First-principles data

Formula, Symmetry, Case, experimental value, Method, Remark, E_f [eV atom⁻¹]
ordered W0.5Mo0.5Al2, No. 22, -, -, DFT-PBE, -, -0.14
wurtzite BP, No. 186, -, "BP (phase not stated): formation enthalpy -27.6 kcal/mol, or -0.598 eV/atom (298 K, crystalline, fluorine bomb calorimetry)", LAK, -, -0.48
MgSn2O4, Imma, -, -, MACE-MPA-0 (machine-learned potential), -, -1.90
IrPt2TiSi4, No. 6, -, -, DFT-PBE, -, -0.63
Sn2PbSi, No. 25, -, -, PET-OMat-S (machine-learned potential), -, 0.23
ScGaO3, No. 12, -, -, MACE-MPA-0 (machine-learned potential), -, -2.88
Ga2AlN3, P3m1, P3m1 order with 17% unlike pairs, -, PET-OMAD-S (machine-learned potential), -, -0.90
FeCoNi2, No. 47, -, -, DFT-PBEsol, -, -0.03
NiCuAl6, No. 187, -, -, PET-OMat-S (machine-learned potential), -, -0.13
Na2SnCSiO7, No. 11, -, -, DFT-PBE, doubtful: it includes the strain energy of another functional's geometry, -1.88
NiCuAl2, No. 123, -, -, MACE-MPA-0 (machine-learned potential), -, -0.43
TaCrCo2B2, No. 189, -, -, DFT-PBE, -, -0.46
NbSe2F, No. 38, -, -, DFT-PBEsol, -, -1.10
WMoC, R3m, -, -, PET-MAD-S 1.6 (machine-learned potential), -, -0.07
ordered WS0.5Se1.5, No. 187, "P-6m2 configuration, 15% heteroatomic pairs", -, vdW-DF-C09, doubtful: it includes the strain energy of another functional's geometry, -0.67
IrPdNi2Ge4, No. 6, -, -, DFT (LDA), -, -0.41
Mg2SnSiN4, No. 82, -, -, PET-OMAD-S (machine-learned potential), -, -0.84
CaPbNb2O6, No. 123, -, -, DFT-PBEsol, -, -2.49
InGaO3, No. 160, -, -, DFT-PBEsol, -, -1.82
Fe3CoPt3Ni, P2/m, -, -, DFT (LDA), doubtful: it includes the strain energy of another functional's geometry, -0.09
NaLaHfTiO6, No. 216, -, -, SevenNet-0 (machine-learned potential), -, -3.13
Sc5Sn3, P63/mcm, -, -, PET-OMat-S (machine-learned potential), -, -0.69
CsNaPb2I6, No. 123, -, -, PET-OMat-S+D3(BJ) (machine-learned potential), -, -1.09
WNbP2Cl2, P-6m2, -, -, DFT (LDA), doubtful: it includes the strain energy of another functional's geometry, -0.19